First-principles data

compound  case  functional  remark  distance from Cl to the nearest host atom [Å]  coordination number of Cl
added chlorine atom in amorphous Ti₃₅Si₂₂N₄₃  in the deepest energy well of each simulation box, averaged over boxes  r²SCAN  a most stable site has a host atom moved to another place, and a lower one may have been missed; a learned potential made the glass  2.42  6